At the HISS level, substitutional Ga on an Hf site near the amorphous HfO₂/amorphous InGa₃Zn₂O₈ interface (5.8 Å into the amorphous HfO2 from interface 2, at a site bonded to 7 O) (remark: one site in one model; shallow levels aren't counted; includes a wider rearrangement of the stack) shows a stable charge state at the VBM of amorphous InGa₃Zn₂O₈ of 1 e and a defect charge state with the Fermi level at the conduction band edge of amorphous InGa₃Zn₂O₈ of -1 e.